When K2PdBi2 (Cmcm) is calculated with r2SCAN meta-GGA, the volume is 34.4 Å³/atom.